We ran LAK on r2SCAN geometries on a Zn atom (neighbours O at 1.93, 2.01 and 2.06 Å; H at 1.89 Å; nearest metal In at 2.79 Å; 1.77 Å from the defect) at an O vacancy holding one H (charge 0; as H on metal; the missing O was bonded to 3 In and 1 Zn; nearest metals Zn at 1.8 Å, In at 1.9 Å, In at 2.3 Å, In at 2.3 Å and Ga at 3.5 Å) in amorphous InGaZnO4 (remark: a learned potential made the glass; it may ionize in a larger cell; this form is never the stable one in HSE06) and found that its Ns↑ − Ns↓ in the atom's PAW sphere is 0.023 electrons, its np↑ − np↓ within the atomic PAW sphere is 0.020 electrons and its atomic d spin population ρd within the PAW radius is 0.012 electrons.